DFT results

pristine (110) face of NiAl, ordered monolayer of the amine C12H27N (R-NH2 → RNH2*, R = dodecyl), coverage 3.46 molecules nm⁻², 2 per surface cell | rev-vdW-DF2 | number of gauche torsions along the tails, Ng 0 per cell | mean count of surface attachment bonds 1 per molecule | average adsorbate–substrate bond length d(N–Al) 2.13 Å
hydroxylated monoclinic ZrO2(-111), with 4.5 bridging OH per nm², ordered monolayer of the silanetriol C18H40O3Si (O-H* + R-Si(OH)3 → O-Si(OH)2R* + H2O, R = octadecyl), 2.25 molecules per nm², 1 per cell | rev-vdW-DF2 (remark: the silanes aren't cross-linked; protons moved, so the layer isn't quite the equation's product; includes a rearrangement of the surface) | number of gauche torsions along the tails, Ng 0 per cell | mean count of surface attachment bonds 3 per molecule | adsorbate silicon to surface oxygen bond length 1.64 Å | average adsorbate–substrate bond length d(O–Zr) 2.56 Å
clean Cu(110), ordered monolayer of the carboxylic acid C19H38O2 (R-COOH → RCOO* + ½ H2, R = octadecyl), coverage 5.58 molecules nm⁻², 1 per surface cell | rev-vdW-DF2 | number of gauche torsions along the tails, Ng 0 per cell | mean count of surface attachment bonds 2 per molecule | average adsorbate–substrate bond length d(O–Cu) 1.94 Å
pristine (110) surface of rutile GeO2, ordered monolayer of the carboxylic acid C11H5F17O2 (R-COOH → RCOO* + H*, R = 1H,1H,2H,2H-perfluorodecyl, H* on a surface anion), coverage 3.74 molecules nm⁻², 2 per surface cell | rev-vdW-DF2 (remark: sensitive to the slab's thickness) | number of gauche torsions along the tails, Ng 1 per cell | mean count of surface attachment bonds 1.5 per molecule | average adsorbate–substrate bond length d(O–Ge) 2.01 Å
bare rutile TiO2(110), ordered monolayer of the thiol C6H5F9S (R-SH → RS* + H*, R = 1H,1H,2H,2H-perfluorohexyl, H* on a surface anion), 3.49 molecules per nm², 2 per cell | rev-vdW-DF2 (remark: sensitive to the slab's thickness; protons moved, so the layer isn't quite the equation's product) | number of gauche torsions along the tails, Ng 1 per cell | mean count of surface attachment bonds 1 per molecule | average adsorbate–substrate bond length d(S–Ti) 2.59 Å
clean Al(111), ordered monolayer of the thiol C11H24S (R-SH → RS* + ½ H2, R = undecyl), coverage 4.15 molecules nm⁻², 2 per surface cell | rev-vdW-DF2 | number of gauche torsions along the tails, Ng 0 per cell | mean count of surface attachment bonds 2 per molecule | average adsorbate–substrate bond length d(S–Al) 2.46 Å
clean Nb(110), ordered monolayer of the carboxylic acid C9H18O2 (R-COOH → RCOO* + ½ H2, R = octyl), coverage 4.34 molecules nm⁻², 1 per surface cell | rev-vdW-DF2 (remark: a carboxylate has bent over, and binds through its carbon too) | number of gauche torsions along the tails, Ng 0 per cell | mean count of surface attachment bonds 9 per molecule | average adsorbate–substrate bond length d(O–Nb) 2.31 Å | average adsorbate–substrate bond length d(C–Nb) 2.50 Å
clean Ni(111), ordered monolayer of the carboxylic acid C13H26O2 (R-COOH → RCOO* + ½ H2, R = dodecyl), coverage 4.81 molecules nm⁻², 1 per surface cell | rev-vdW-DF2 | number of gauche torsions along the tails, Ng 0 per cell | mean count of surface attachment bonds 2 per molecule | average adsorbate–substrate bond length d(O–Ni) 1.94 Å
uncovered β-Ga2O3 (010) surface, ordered monolayer of the thiol C4H10S (R-SH → RS* + H*, R = butyl, H* on a surface anion), coverage 4.37 molecules nm⁻², 3 per surface cell | rev-vdW-DF2 | number of gauche torsions along the tails, Ng 0 per cell | mean count of surface attachment bonds 1.33 per molecule | average adsorbate–substrate bond length d(S–Ga) 2.33 Å
bare (1-102)-oriented α-Al2O3 substrate, ordered monolayer of the amine C4H11N (R-NH2 → RNH2*, R = butyl), coverage 2.74 molecules nm⁻², 2 per surface cell | rev-vdW-DF2 | number of gauche torsions along the tails, Ng 0 per cell | mean count of surface attachment bonds 1 per molecule | average adsorbate–substrate bond length d(N–Al) 2.02 Å
adsorbate-free wurtzite-structure ZnO(10-10), ordered monolayer of the phosphonic acid C11H23O3P (R-PO(OH)2 → RPO3H* + H*, R = undec-10-enyl, H* on a surface anion), coverage 3.98 molecules nm⁻², 2 per surface cell | rev-vdW-DF2 (remark: a proton has passed between the heads, so the equation gives their average form) | number of gauche torsions along the tails, Ng 0 per cell | mean count of surface attachment bonds 1.5 per molecule | average adsorbate–substrate bond length d(O–Zn) 1.94 Å
bare CoSi2(111), ending in a Si-Co-Si trilayer, ordered monolayer of the amine C18H39N (R-NH2 → RNH2*, R = octadecyl), coverage 4.1 molecules nm⁻², 2 per surface cell | rev-vdW-DF2 (remark: not every molecule is bonded to the surface) | number of gauche torsions along the tails, Ng 0 per cell | mean count of surface attachment bonds 0.5 per molecule | adsorbate nitrogen to surface silicon bond length 1.95 Å
clean Pt(111), ordered monolayer of the phosphonic acid C8H19O3P (R-PO(OH)2 → RPO3* + H2, R = octyl), coverage 5 molecules nm⁻², 1 per surface cell | rev-vdW-DF2 | number of gauche torsions along the tails, Ng 0 per cell | mean count of surface attachment bonds 3 per molecule | average adsorbate–substrate bond length d(O–Pt) 2.06 Å
clean Co(0001), ordered monolayer of the carboxylic acid C11H5F17O2 (R-COOH → RCOO* + ½ H2, R = 1H,1H,2H,2H-perfluorodecyl), coverage 2.72 molecules nm⁻², 1 per surface cell | rev-vdW-DF2 | number of gauche torsions along the tails, Ng 0 per cell | mean count of surface attachment bonds 2 per molecule | average adsorbate–substrate bond length d(O–Co) 1.97 Å
pristine (100) face of TiN, ordered monolayer of the alcohol C12H26O (R-OH → RO* + ½ H2, R = dodecyl), coverage 4.48 molecules nm⁻², 2 per surface cell | rev-vdW-DF2 | number of gauche torsions along the tails, Ng 0 per cell | mean count of surface attachment bonds 1 per molecule | average adsorbate–substrate bond length d(O–Ti) 1.83 Å
pristine (110) face of RuO2, ordered monolayer of the phosphonic acid C12H27O3P (R-PO(OH)2 → RPO3H* + H*, R = dodecyl, H* on a surface anion), coverage 2.55 molecules nm⁻², 1 per surface cell | rev-vdW-DF2 (remark: r2SCAN+rVV10's magnetism here may be an artefact; without spin, though the layer may be magnetic) | number of gauche torsions along the tails, Ng 0 per cell | mean count of surface attachment bonds 2 per molecule | average adsorbate–substrate bond length d(O–Ru) 2.06 Å
unpassivated tetragonal W2N(001) slab with the β-Mo2N structure, ordered monolayer of the thiol C4H10S (R-SH → RS* + ½ H2, R = butyl), coverage 5.46 molecules nm⁻², 1 per surface cell | rev-vdW-DF2 | number of gauche torsions along the tails, Ng 0 per cell | mean count of surface attachment bonds 2 per molecule | average adsorbate–substrate bond length d(S–W) 2.54 Å
bare tetragonal SrTiO3(001), SrO-ended, ordered monolayer of the carboxylic acid C19H38O2 (R-COOH → RCOO* + H*, R = octadecyl, H* on a surface anion), coverage 3.3 molecules nm⁻², 1 per surface cell | rev-vdW-DF2 | number of gauche torsions along the tails, Ng 0 per cell | mean count of surface attachment bonds 4 per molecule | average adsorbate–substrate bond length d(O–Sr) 2.69 Å
pristine (110) surface of rutile SnO2, ordered monolayer of the sulfonic acid C8H18O3S (R-SO3H → RSO3* + H*, R = octyl, H* on a surface anion), coverage 3.11 molecules nm⁻², 2 per surface cell | rev-vdW-DF2 (remark: sensitive to the slab's thickness) | number of gauche torsions along the tails, Ng 0 per cell | mean count of surface attachment bonds 1.5 per molecule | average adsorbate–substrate bond length d(O–Sn) 2.15 Å
bare Au(111), ordered monolayer of the phosphonic acid C6H6F9O3P (R-PO(OH)2 → RPO3H* + ½ H2, R = 1H,1H,2H,2H-perfluorohexyl), 3.43 molecules per nm², 1 per cell | rev-vdW-DF2 (remark: without the herringbone reconstruction) | number of gauche torsions along the tails, Ng 0 per cell | mean count of surface attachment bonds 2 per molecule | average adsorbate–substrate bond length d(O–Au) 2.31 Å
bare RuAl(110), ordered monolayer of the thiol C8H18S (R-SH → RS* + ½ H2, R = octyl), 3.19 molecules per nm², 2 per cell | rev-vdW-DF2 (remark: r2SCAN+rVV10's magnetism here may be an artefact) | number of gauche torsions along the tails, Ng 0 per cell | mean count of surface attachment bonds 2 per molecule | average adsorbate–substrate bond length d(S–Ru) 2.33 Å
bare θ-TaN(0001), ending in Ta, ordered monolayer of the amine C10H6F17N (R-NH2 → RNH2*, R = 1H,1H,2H,2H-perfluorodecyl), 3.84 molecules per nm², 2 per cell | rev-vdW-DF2 | number of gauche torsions along the tails, Ng 0 per cell | mean count of surface attachment bonds 1 per molecule | average adsorbate–substrate bond length d(N–Ta) 2.32 Å
clean Rh(111), ordered monolayer of the phosphonic acid C4H11O3P (R-PO(OH)2 → RPO3H* + ½ H2, R = butyl), coverage 4.02 molecules nm⁻², 1 per surface cell | rev-vdW-DF2 | number of gauche torsions along the tails, Ng 0 per cell | mean count of surface attachment bonds 2 per molecule | average adsorbate–substrate bond length d(O–Rh) 2.13 Å
bare (001) surface of the monoclinic polymorph of HfO2, ordered monolayer of the carboxylic acid C7H5F9O2 (R-COOH → RCOO* + H*, R = 1H,1H,2H,2H-perfluorohexyl, H* on a surface anion), coverage 3.79 molecules nm⁻², 1 per surface cell | rev-vdW-DF2 (remark: includes a rearrangement of the surface) | number of gauche torsions along the tails, Ng 0 per cell | mean count of surface attachment bonds 3 per molecule | average adsorbate–substrate bond length d(O–Hf) 2.34 Å
pristine (10-10) face of GaN, ordered monolayer of the carboxylic acid C12H25NO2 (R-COOH → RCOO* + H*, R = 11-aminoundecyl, H* on a surface anion), coverage 4.06 molecules nm⁻², 2 per surface cell | rev-vdW-DF2 | number of gauche torsions along the tails, Ng 0 per cell | mean count of surface attachment bonds 1.5 per molecule | average adsorbate–substrate bond length d(O–Ga) 1.96 Å